First-principles data

## B2 WMo (space group Pm-3m)
optB88-vdW results
remark: doubtful: it includes the strain energy of another functional's geometry
relative energy vs. the Cmm2 polymorph: -8 meV atom⁻¹